compound & symmetry & system & method & remark & result \\
\hline
Mo5Si3 & I4/mcm & 0.2 at.% excess Si & PBEsol + dilute-defect thermodynamics & the same calculation in r2SCAN missed its lab check on diffusion in compounds & effective activation energy of Mo vacancy diffusion along the c axis at 300 °C (formation + migration) 2.69 eV; effective activation energy of Si vacancy diffusion along the c axis at 300 °C (formation + migration) 3.46 eV; Q_eff ∥ c (300 °C, Mo antisite-vacancy pair, formation + migration) 8.97 eV; Q_eff ∥ c (300 °C, Si antisite-vacancy pair, formation + migration) 3.22 eV; effective activation energy of Mo interstitial diffusion along the c axis at 300 °C (formation + migration) 7.54 eV; effective activation energy of Si interstitial diffusion along the c axis at 300 °C (formation + migration) 4.09 eV \\
intermetallic Al8Mo3 & C2/m & 0.2 at.% Al-rich, unit cell with β = 101° & PBEsol + dilute-defect thermodynamics & the same calculation in r2SCAN missed its lab check on diffusion in compounds; a lower path may exist & effective diffusion activation energy along [100] at 300 °C, Mo vacancy mechanism, sum of formation and migration energies 4.54 eV; apparent a-axis diffusion activation energy at 300 °C, Al antisite–vacancy complex mechanism, formation plus migration 5.37 eV; apparent a-axis diffusion activation energy at 300 °C, Mo antisite–vacancy complex mechanism, formation plus migration 7.35 eV; total effective activation energy along a for diffusion by vacancy pairs (divacancies) at 300 °C, formation plus migration 5.91 eV; effective diffusion activation energy E_a at 300 °C, Mo self-interstitial mechanism, a direction, sum of formation and migration energies 7.49 eV \\